Computed values

DFT-PBE run on Mg3ZnO4 in C2/m finished: V/N = 9.7 Å^3/atom